Calculated properties

We ran HSE06 (relaxed in HSE06) on the nitrogen-on-oxygen substitutional defect in amorphous indium-gallium-zinc oxide (In:Ga:Zn molar ratio of 3:1:2) (where the removed O had bonds to Ga (1.88 Å), Zn (1.98 Å) and In (2.11 and 2.27 Å)) (remark: a learned potential made the glass; not checked against measurements, and a related check on crystals missed; one site in one model; may include the glass's own relaxation) and found that its (+1/−1) level relative to the valence band maximum is 1.27 eV.

We ran r2SCAN+rVV10 on AlMe3 adsorbed on bare C54-TiSi2(001) (coverage 0.64 per nm², intact) (remark: not checked against measurements; the thin slab distorts; the surface is metastable, as it has a lower form; a bond of the surface opens) and found that its E_ad with ½ E(Al2Me6) as the gas-phase reference is -1.39 eV.

We ran binary-encounter-Bethe (BEB) theory on Hartree-Fock orbitals with an ωB97M-V threshold on gaseous SnMe3(CH2SiMe3) (name: trimethyl(trimethylsilylmethyl)tin) (remark: not checked against measurements) and found that its maximum total ionisation cross section by electron impact is 27.4 Å² and its electron energy E_max at peak ionization cross section is 70 eV.

When a silicon monovacancy near the interface of HfO₂ with the (001) face of silicon (interface 1: upper (001) face of Si next to HfO₂, distance into Si: 3.1 Å, site coordination: 4 Si) is calculated with HISS (remark: one site in one model; includes a wider rearrangement of the stack; the carrier is trapped on other atoms nearby; not converged with the cell's size; the same calculation in HSE06 missed its lab check), the (+2/+1) charge transition level above the Si VBM is 0.92 eV.

We ran ωB97M-V with measured sublimation enthalpies and rev-vdW-DF2's formation energy of the solid on the reaction 3 MoO2Br2(g) + 10 SiCl4(g) + 20 H2(g) → Mo3Si(s) + 3 SiBr2(g) + 6 SiO(g) + 40 HCl(g) (remark: this method missed its lab check) and found that its ΔH_r at 298 K is 34.68 eV.

We ran r2SCAN+rVV10 on Hf₀.₅Zr₀.₅O₂ in the tetragonal P42/nmc phase with 6.25% cerium substitution on the cation sublattice (Hf₁₅Zr₁₅Ce₂O₆₄ SQS supercell, one configuration, matched to the polar phase's (001) plane at -1% biaxial strain, own lowest-energy orientation) and found that its volume/cation is 33.42 Å³ and its half the trace of the in-plane stress tensor (tensile positive) is -3.0 GPa.

When a complex of Li on the Zn site and a Ga-on-Zn antisite in InGaZnO₄ (#10) (Ga and Zn ordered in rows, charge 0, atom: O with 2 Ga at 1.87 to 2.04 Å, 1 Zn at 1.96 Å and 1 Li at 1.97 Å, 2.0 Å from the defect) is calculated with r²SCAN, the ground-state Bader charge of O is -1.32 e and the shift in the QTAIM atomic charge of O from its value in the defect-free crystal is -0.02 e.

When the reaction O-[C6H11]* + Hf(NMe2)4 → O-Hf(NMe2)3* + [C6H11]NMe2 (Hf(NMe2)4 = tetrakis(dimethylamido)hafnium) at a full inhibitor layer of 3-hexyne (bound by hexyne + H* → C6H11*; 2.8 per nm²), less one molecule per cell, on Cu₂O(100) with 5.6×10¹⁴ cm⁻² bridging OH (copper native oxide model) (surface cell area 1.43 nm²) is calculated with r2SCAN+rVV10 (remark: not checked against measurements; other bonds change too; the separated products may be too high), the E(separated products) − E(separated reactants) is 0.61 eV.

When a short-circuited Nb(110)/HfO₂(001)/Nb(110) capacitor with a polar Pca2_1 film (8 cation monolayers, bcc niobium epitaxially strained to the film, atomically sharp interfaces, single domain, P measured from cubic fluorite) is calculated with r2SCAN+rVV10 (remark: this method missed its lab check; includes any change in the interface's bonding), the n-type SBH difference between polarization states (away from minus toward the electrode) is -0.23 eV, the thick-film-scaled change in the interfacial barrier E_C − E_F on ferroelectric switching (P away from minus toward the electrode) is -0.22 eV and the λ_eff is -0.018 Å.

We ran r2SCAN+rVV10 on the reaction [C4H4N]* + MoCl5 → Cl* + [C4H4N]MoCl4 at a full inhibitor layer of pyrrole (bound by pyrrole + OH* → C4H4N* + H2O; 2.7 per nm²) on amorphous Al2O3 with 7.2 OH per nm² (1.11 nm² cell) (remark: not checked against measurements; from a constrained structure, not a true saddle; one patch of a glass that a learned potential made; the slab has a lower form) and found that its energy of the transition state with respect to the separated reactants is 0.23 eV and its E_a from the adsorbed state is 1.75 eV.

When perovskite CaTiO₃:N,F (1 N_O + 1 F_O per 8 f.u.) (most favorable arrangement found, P1 symmetry, no external stress) is calculated with GGA-PBEsol (remark: not checked against measurements), the lowest optical phonon frequency ω(Γ) for the 40-atom cell with no LO-TO correction is 90 cm⁻¹ and the max. optical phonon freq. at Γ (40-atom cell, no NAC) is 935 cm⁻¹.

When tetrakis(dimethylamido)molybdenum adsorbed on a-TiO₂ with a surface OH coverage of 4.1 per nm² (supercell area 1.46 nm², p_gas = 10 Pa) is calculated with transition-state theory on rev-vdW-DF2//r2SCAN+rVV10 (remark: not checked against measurements; an electron probably moves on adsorption; one patch of a glass that a learned potential made), the log10 of the fractional coverage of physisorbed or chemisorbed intact molecules in equilibrium with the gas at 250 °C, not counting reactions is -0.8.

We ran optB88-vdW//rev-vdW-DF2 on the elementary step RhF* → Rh* + F* on Rh(111) in the presence of 23.8 preadsorbed B* per nm² (supercell area of 1.01 nm²) (remark: the same calculation in rev-vdW-DF2 missed its lab check on clean surfaces' barriers; the layer has a lower arrangement that the search missed; the saddle has no imaginary mode on a rigid slab; the surface itself rearranges; counts from the reactant's rearranged layer) and found that its TS energy shift, covered minus clean surface, gas-referenced is -2.43 eV.

When a Zn atom (with a share of the trapped electrons; neighbours O at 1.87, 2.19 and 2.22 Å; nearest metal In at 2.46 Å; 2.41 Å from the defect) at an O vacancy holding one H (charge -1; as H on metal; the missing O was bonded to 1 In, 1 Ga and 2 Zn; nearest metals In at 1.9 Å, Ga at 1.9 Å, Zn at 2.4 Å, Zn at 2.4 Å and Zn at 3.4 Å) in amorphous multicomponent oxide with In, Ga and Zn cations in a mole ratio of 2:1:3 is calculated with r2SCAN ΔSCF (remark: not checked against measurements; a learned potential made the glass; it may ionize in a larger cell; metals trap two of the electrons, and in HSE06 such forms are almost never as stable as charge +1; without the cell's charged background, about 0.2 eV higher per unit of positive charge), the Zn 2p binding energy relative to the average for zinc in the defect-free film is 0.56 eV.

When interstitial F at the coherent interface of C54 TiSi2(001) with O-terminated α-quartz SiO2(0001) (one solute atom per 0.59 nm², matched at 1:1 surface cells, rotated by 0.1°, SiO2 strained by -2.9% and -3.4%, with a the shortest axis and c the longest) is calculated with r²SCAN (remark: not checked against measurements; an idealized interface, with no sites tried inside the SiO2; the host has moments that may be an artifact; the conductor would break within itself first; the fracture surfaces are metastable; the bare oxygen-rich face may have a lower form), the E_FS^seg, bulk TiSi₂ interstitial site to TiSi₂ fracture surface (negative if bound) is -4.93 eV.

When a surface Cu atom (bonded to 9 Cu, and to Ge and I of the adsorbate; level with the adsorbate-free surface's top heavy atom) beside reacted GeI4 (split into GeI (on Cu) and 3 × I (on Cu)) on bare Cu(111) (coverage 1.14 per nm²) is calculated with r2SCAN on r2SCAN+rVV10 geometries (remark: other products may be lower), the ground-state Bader charge of Cu is 0.05 e and the QTAIM charge of Cu in the presence of the core hole, including the hole's charge is 0.56 e.

We ran HSE06 on r2SCAN geometries on an In atom (neighbours O at 2.06, 2.09, 2.11 and 2.32 Å; nearest metal Ga at 3.13 Å; 1.92 Å from the defect) with the most spin in its sphere at an O vacancy (charge +1; the missing O was bonded to 4 In; nearest metals In at 1.9 Å, In at 2.3 Å, In at 2.5 Å, In at 2.7 Å and In at 3.6 Å) in amorphous multicomponent oxide with In, Ga and Zn cations in a mole ratio of 2:1:1 (remark: not checked against measurements; a learned potential made the glass; this method's Ga and In couplings were 30 to 70% too small in two measured radicals; the isotropic part lacks core polarization; this form is never the stable one in HSE06) and found that its isotropic hyperfine constant A_iso of ¹¹⁵In is 2478 MHz, its A_min(¹¹⁵In) (hyperfine principal value of smallest magnitude) is 2395 MHz, its ¹¹⁵In HFCC (intermediate-magnitude principal component) is 2397 MHz and its strongest principal hyperfine coupling to the indium-115 nucleus is 2642 MHz.

When the reaction Ta-N + HF → Ta-F + H-N of one molecule with one Ta-N bond in vitreous Ta₃N₅ (for cleavage of one 2.11 Å bond selected for a low transition-state energy, where the attacked Ta has 7 N neighbors and the departing N has 3 Ta neighbors, with angles of 91° and 138° to the bond at that N) is calculated with r2SCAN+rVV10 (remark: this method missed its lab check on reaction energies; a learned potential made the glass; other bonds change too; the search is unsure in glasses with a metal; the molecule splits at another bond first; the attacked bond doesn't fully break), the Gibbs free energy of reaction at 25 °C with each gas at 1 bar is -0.39 eV, the Gibbs free energy of reaction at 400 °C with each gas at 1 bar is 0.21 eV and the Gibbs free energy of reaction at 900 °C with each gas at 1 bar is 0.98 eV.

When the reaction of SiBr₄ with Si₂H₆ to form SiH₃SiBr₃ and SiH₃Br in the gas phase is calculated with ωB97M-V//ωB97X-D3(BJ) (remark: not checked against measurements), the H(TS) − H(separated reactants) at 298 K on the singlet (S = 0) surface is 253.7 kJ mol⁻¹.

When an O atom (bonded to 2 Ga and 1 Zn at 1.84 to 1.93 Å) in amorphous Ga-Zn oxide (Ga:Zn = 1:5) (defect-free, quenched sample 2) is calculated with HSE06 on r2SCAN geometries (remark: such values missed their lab check; a learned potential made the glass), the ¹⁷O NMR quadrupolar coupling parameter C_Q is 5.56 MHz.

When an excess hydrogen atom in a-Ti₃₅Si₂₂N₄₃ (in one cell, at the highest saddle of the easiest endless path, with nearby atoms Si 1.89, Ti 2.20, Ti 2.37, Ti 2.49, Ti 2.78 Å away, without zero-point energy) is calculated with PBEsol on rescaled r2SCAN geometries (remark: not checked against measurements; for H in metallic glasses such barriers are mostly above the measured ones; a learned potential made the glass), the activation energy of permeability (per atom, from H₂ gas) is 0.73 eV and the activation energy for diffusion Q_d is 1.05 eV.

When the gas-phase reaction GeEt4 → GeHEt3 + C2H4 is calculated with r2SCAN-D4//PBE0-D3(BJ) (remark: not checked against measurements), the Δ‡H at 298 K (one step) is 354.7 kJ mol⁻¹.

When Ruddlesden-Popper Ba4Sn3O10 (stress-free, space group I4/mmm, the ideal Ruddlesden-Popper cell's axes a ≤ b) is calculated with GGA-PBEsol, the lattice parameter along the a axis is 4.135 Å, the unit-cell edge length b is 4.135 Å, the length of lattice vector c is 29.635 Å and the volume per f.u. is 253.32 Å³.

When the gas-phase ion-pair formation e⁻ + WO2F → WO2⁺ + F⁻ + e⁻ is calculated with CCSD(T)//ωB97X-D3(BJ) (remark: not checked against measurements; some of this molecule's thresholds have a large triples correction), the 0 K thermochemical threshold energy is 11.49 eV.

We ran PBE0-D3(BJ)//ωB97X-D3(BJ) on the gas-phase ion-pair formation e⁻ + SnEt2Cl → SnEtCl⁻ + C2H5⁺ + e⁻ (remark: not checked against measurements) and found that its 0 K thermochemical threshold energy is 8.15 eV.

We ran PBEsol ΔSCF on r2SCAN geometries on an O atom (bonded to 1 Si at 1.65 Å and 1 Ta at 1.92 Å with an angle of 156°; 2.2 Å into the amorphous SiO2 from the electrode's outer plane) in a stack of TaN(001)/a-SiO₂/TaN(001) (+4.0 O/nm²) (remark: atoms' shifts narrowly missed their lab check; one small model of the interface; the shift's zero is unsure by a few tenths of an eV) and found that its ΔE_B(O 1s) relative to the a-SiO₂ average taken 3–5.5 Å from the metal electrode is -1.29 eV, its initial-state part of the O 1s XPS chemical shift, measured from the mean peak position 3–5.5 Å away from the metal in the amorphous SiO₂ is 0.17 eV and its ΔBE(O 1s) from final-state screening (vs. a-SiO₂ average at 3–5.5 Å from the metal) is -1.46 eV.

We ran LAK on r2SCAN geometries on an O atom (of a hydroxyl; neighbours Ga at 1.90 Å (which has 4 O), Zn at 1.99 Å (4 O); H at 0.966 Å; 0.97 Å from the defect) at interstitial H (charge +1; as a hydroxyl; nearest metals Ga at 2.4 Å, Zn at 2.5 Å, Zn at 2.6 Å, Zn at 3.1 Å and Ga at 3.2 Å) in amorphous multicomponent oxide with In, Ga and Zn cations in a mole ratio of 5:1:3 (remark: such values missed their lab check; a learned potential made the glass; includes a lasting rearrangement of the glass; the sign means little, as η is near 1) and found that its ¹⁷O NMR quadrupolar coupling parameter C_Q is -7.18 MHz and its quadrupole asymmetry parameter η is 0.94.

We ran r2SCAN+rVV10 on polar orthorhombic (Pca21) ZrO2 with La on 6.25% of the cation sites, Al on 6.25% of the cation sites and compensating vacancies on 3.12% of the O sites (stress-free, one quasi-random Zr28La2Al2O62 cell, single domain, axis 1 the long one and 3 along the polarization as counted from fluorite) (remark: the polar phase is strongly distorted) and found that its piezoelectric tensor component e33 at fixed internal coordinates is 0.49 C/m2, its internal-strain term of e33 is -2.08 C/m2 and its unrelaxed-ion elastic constant C33 is 423 GPa.

We ran r²SCAN on O-deficient orthorhombic Pca2_1 Hf₀.₅Zr₀.₅O₂ with uncompensated vacancies on 1.56% of the O sites (coherently strained (001) film, +2% biaxial, disorder represented by one Hf₁₆Zr₁₆O₆₃ quasirandom cell, single ferroelectric domain, 1-axis long, 3-axis parallel to the fluorite-referenced polarization) (remark: not checked against measurements) and found that its piezoelectric constant e33 is -2.24 C/m2, its piezoelectric constant e31 is -3.24 C/m2, its piezoelectric constant e32 is -2.04 C/m2, its piezoelectric constant e15 is -0.62 C/m2 and its piezoelectric constant e24 is 0.47 C/m2.

We ran r2SCAN+rVV10 on the band of the Si-H stretch of SiH bonded to three Si (one mode per cell) at the reacting site before the step Si-H* + HfCl4 → Si-HfCl3* + HCl on Si(111), with one H on each top Si atom (1.2 nm² cell) (remark: not checked against measurements; this method's intensities are noisy on Si and Ge, and weak ones by twofold or more) and found that its infrared intensity I_⊥ (per cell, field perpendicular to the surface plane) is 15 km/mol.

When Er on the Sn site in α-SnO (μ_i = μ_i(pure element) for every species) is calculated with r2SCAN+rVV10 with HSE06 band edges (remark: an unsure finite-size correction; the guest's 4f shell is frozen; not checked against measurements), the defect formation energy E^f for a mid-gap Fermi level is -3.77 eV and the preferred defect charge q with the electron chemical potential at mid-gap is 1 e.

When the process Mo(NH)Br₂(a) → Mo(HBr)NBr(a) on a β-Mo₂N(001) slab terminated by Mo/N is calculated with r2SCAN+rVV10//rev-vdW-DF2 (remark: this method puts whole depositions too far uphill), the reaction energy relative to isolated adsorbed species, without coadsorbate interactions is 1.99 eV.